Computed values

## a-SiO2-coated a-InGaZnO4 (model structure 2), O atom (bonded to 2 Si at 1.60 to 1.61 Å with an angle of 148°; 5.7 Å into the amorphous SiO2 from the interface) in a stack
HSE06 results
remark: one small model of the interface
intrinsic-atomic-orbital (IAO) charge of O (ground state): -0.93 e